Calculated properties

compound  symmetry  system  functional  remark  result
c-HfO<sub>2</sub>  -  -  revPBE  -  energy relative to the Pbca structure 91.64 meV/atom
cubic WO<sub>3</sub>  -  -  PBEsol  doubtful: it includes the strain energy of another functional's geometry  energy relative to the Pbca structure 33.34 meV/atom
PdS<sub>2</sub>  P6<sub>3</sub>/mmc, hexagonal  -  PBE  doubtful: it includes the strain energy of another functional's geometry  energy relative to the Pbca structure 338.3 meV/atom
PdSe2  Pa-3  started as pyrite  rVV10  -  energy relative to the Pbca structure 0.000 meV/atom; Poisson's ratio (Hill average) 0.404; longitudinal speed of sound in a polycrystal 3.905 km/s; transverse speed of sound in a polycrystal 1.570 km/s; elastic Debye temperature 191.3 K